Crystal & Theory & Remark & Dissociation energy D_0 [eV] \\
\hline
gas-phase dissociation RuCpH(CO)⁻ → RuCpH⁻ + CO & ωB97M-V//ωB97X-D3(BJ) & not checked against measurements; far from the other functionals; a ground state's spin is unsure & 2.81 \\
dissociation of Mo(CO)₂(NH₃)⁺ into Mo(CO)₂ and NH₃⁺ in the gas phase & ωB97M-V//ωB97X-D3(BJ) & not checked against measurements; unsure, as CCSD(T) disagrees; a ground state's spin is unsure & 5.29 \\
gas-phase dissociation SiPhCl2⁺ → SiCl2⁺ + Ph & ωB97M-V//ωB97X-D3(BJ) & not checked against measurements & 5.27 \\
gas-phase fragmentation of MgF⁺ to F⁺ and neutral Mg & ωB97M-V//ωB97X-D3(BJ) & not checked against measurements & 13.93 \\
gas-phase dissociation InMe(NHtBu)⁺ → In(NHtBu) + CH3⁺ & ωB97M-V//ωB97X-D3(BJ) & not checked against measurements & 4.73 \\
gas-phase dissociation Ni(NMe2)2⁺ → Ni(NMe2) + NMe2⁺ & ωB97M-V//ωB97X-D3(BJ) & not checked against measurements; a ground state's spin is unsure; spin-contaminated; the ion is taken intact, though it has a lower isomer & 4.86 \\
gas-phase dissociation HfCl(OMe)3⁺ → HfCl(OMe)2⁺ + OCH3 & ωB97M-V//ωB97X-D3(BJ) & not checked against measurements & 2.07 \\
the gas-phase dissociation TaF3Cl2⁺ → TaF3Cl⁺ + Cl & ωB97M-V//ωB97X-D3(BJ) & not checked against measurements & 0.70 \\